Calculated properties

Task: estimate the LDA result for Pb substituting for Al in Ca3Al3Si2NbO14 (P321) (1 in 6).
Answer: calculated energy gap between occupied and unoccupied states 0.131 eV

Q: What does v2-sregTM give for an Au substitutional on Co (AuCo) in cobalt copper silicide Co2CuSi2 (P4/mbm, no. 127) (1 in every 12 substituted)?
A: The near-Fermi-level density of states (DOS, window half-width ≈ 0.4 eV) is 0.338 states/eV per atom.

Task: estimate the r²SCAN result for the (110) surface plane of zirconium titanium molybdenum nitride Zr3TiMo2N6 (C2/m, no. 12) (t_film = 8.9 Å).
Answer: surface energy γ 1.4 J/m²

Task: estimate the DSH result for a Zr substitutional on vanadium (Zr(V)) in cesium vanadium nitride CsVN2 (Fd-3m, no. 227) (1 in every 8 substituted) (remark: doubtful).
Answer: total spin magnetic moment of the cell 1 μ_B